First-principles data

SbSe₂, V_Sb (q = 0) center in a sheet, supercell of 48 atoms by DFT-LDA → theoretical energy separation between the highest filled and lowest empty states 0.000 eV
WMo₃SSe₇ [#6], Sb_Mo center (site 1 of 3), 1 of 12 replaced by r2SCAN meta-GGA → theoretical energy separation between the highest filled and lowest empty states 0.015 eV